Calculated properties

Task: estimate the PBE+D3(BJ) result for Pb<sub>4</sub>ICl<sub>7</sub> (Pm).
Answer: harmonic mean of the directional hole effective masses 1.652 m0

Task: estimate the AM05 result for Pt<sub>6</sub>Ge<sub>2</sub>Si (P-6) (remark: doubtful: it includes the strain energy of another functional's geometry).
Answer: E<sub>f</sub> -0.5 eV atom⁻¹